Calculated properties

When atomic Cl adsorbed on Al-terminated Al3Ta(110) precovered with 9.3 C per nm² (1.4 nm² cell) is calculated with rev-vdW-DF2 (remark: the surface itself rearranges; the layer rearranges into a lower form than its reference; the layer has a lower arrangement that the search missed; the search may have missed a lower arrangement of the layer; may include a further rebuilding of the surface), the adsorption-induced work function change is -0.05 eV and the largest harmonic frequency of the adsorbed species is 247 cm-1.

We ran rev-vdW-DF2 on TiF₄ on the CH₃-modified Al₃Ti(110) slab (aluminum termination, initial CH₃ surface density 7.1 per nm²) (1.4 nm² cell) (remark: the surface itself rearranges; the layer rearranges into a lower form than its reference; an adsorbed state may be short-lived; the layer has a lower arrangement that the search missed; the search may have missed a lower arrangement of the layer; the layer is metastable) and found that its adsorption-induced work function change is 0.15 eV and its largest harmonic frequency of the adsorbed species is 641 cm-1.

When the enol tautomer of hexafluoroacetylacetone adsorbed on a bare aluminum (111) surface (coverage 0.91 per nm², intact) is calculated with r²SCAN+rVV10, the work function change upon adsorption is 0.29 eV.

We ran rev-vdW-DF2 on Al(iPr-amd)(C₂H₅) adsorbed at the Al-terminated NiAl(100) surface (iPr-amd: N,N'-diisopropylacetamidinate) and found that its adsorption-induced work function change at a coverage of one adsorbate per 1.49 nm² is -0.70 eV and its largest harmonic frequency of the adsorbed species is 3058 cm-1.